{"compound": "rhombohedral Sc2Pd4ZnIn", "space_group": "#166", "system": "Ta_Sc, substitution level 1/8", "method": "r²SCAN", "energy of substitution [eV]": 1.9}